Computed values

When interstitial He in Hf8C4N (space group R-3m) is calculated with DFT (r2SCAN), the He binding energy (one added atom) is -2.49 eV, the relaxation volume of one He interstitial is 5.1 Å^3 and the Δμ$_{tot}$ of the cell upon incorporation of a single He atom is 0.00 μB.

When SrIrBe (space group P4/nmm, no. 129) is calculated with r2SCAN+rVV10, the computed electronic band gap is 0.00 eV.

When BaHCl$_3$ (space group P2$_1$/c, no. 14) is calculated with an estimate of Ce³⁺'s light (r2SCAN+U ΔSCF and a learned potential's force constants), the estimated Stokes shift for trivalent cerium is 0.39 eV and the estimated FWHM of each of the two Ce³⁺ emission bands at 300 K is 241 meV.

We ran r2SCAN+rVV10 on a (100)-oriented CuPdTe$_4$ surface (space group P2/m, no. 10) and found that its electron work function is 5.05 eV.

When YCuAl (space group P-62m, no. 189) is calculated with DFT (r2SCAN), the heat of formation is -0.49 eV per atom.

We ran r2SCAN, against HSE06's band edges on a H interstitial in tetragonal cadmium diphosphide and found that its donor transition level below the conduction band minimum is 0.74 eV, its energy separation between the deepest defect level and the nearest band edge is 0.74 eV, its acceptor ionization energy is 1.41 eV and its H⁺ interstitial formation energy at the valence band edge is 0.42 eV.

We ran r2SCAN+rVV10 on a (41-50)-oriented Th$_3$Pd$_4$ surface (space group R-3, no. 148) and found that its surface formation energy is 1.53 J/m².

We ran G0W0@r2SCAN (with r2SCAN's spin-orbit coupling added) on AgZn$_2$AlS$_4$ (space group I-42m, no. 121) and found that its computed minimum direct band gap (G0W0+SOC) is 3.39 eV and its computed difference between the direct and fundamental band gaps (G0W0+SOC) is 0.00 eV.

When PdCu3 (space group R-3m) is calculated with DFT (r2SCAN), the mass density is 9.88 g/cm³, the energy relative to competing phases is 77 meV/atom, the cohesive energy is 3.97 eV per atom and the density of states at the Fermi energy is 0.37 per eV per atom.

We ran r2SCAN+rVV10 on Ti$_5$Rh$_6$In (space group P-3m1, no. 164) and found that its surface energy weighted by Wulff facet area fractions is 1.95 J/m², its Wulff area fraction of the main facet family is 33.8 %, its equilibrium morphology flatness is 1.14, its elongation of the equilibrium morphology is 1, its Wulff crystal sphericity is 0.94 and its 5 nm particle formation energy is -0.541 eV per atom.

When Gd2Ru3Al (space group R-3m) is calculated with DFT (r2SCAN), the net magnetization is 2.04 Bohr magnetons per atom.

We ran DFT (r2SCAN) on a dilute Ni impurity in ScTi$_3$N$_4$ (space group Cmmm, no. 65) and found that its solution energy of Ni is 1.32 eV, its heat of solution of nickel at its solubility limit is 1.32 eV and its volume change per Ni solute atom is -0.2 Å^3.

We ran a search for hops corrected in HSE06 (with a learned potential, which alone relaxed some or all structures) on TiO2 (space group Fd-3m) and found that its lowest barrier to long-range interstitial Cu migration with the HSE06 hybrid functional is 0.522 eV.

We ran r2SCAN+rVV10 on CsCuHfTe$_3$ (space group P2$_1$/m, no. 11) and found that its mass density is 6.40 g/cm³, its energy relative to competing phases is -20 meV/atom and its cohesive energy is 4.11 eV per atom.

We ran PET-MAD, on structures that it relaxed and DFT didn't on a (100)-oriented Ba$_3$Nb$_4$O$_{12}$ surface (space group Im-3m, no. 229) (remark: on the Ba3O4 side of (100), O next to Ba, H to Ba and O) and found that its dissociation barrier of adsorbed H$_2$O (MLIP, on MLIP-relaxed structures) is 0.05 eV and its transition-state energy for H$_2$O dissociation (MLIP energies and geometries) is -0.83 eV.

We ran r2SCAN+rVV10 on CuB₃₁N₃₂ (space group #44) and found that its max. atomic moment is 0.68 μB, its magnetization is 0.00 T and its energy change from FM to the most stable non-FM ordering is -5 meV per magnetic atom.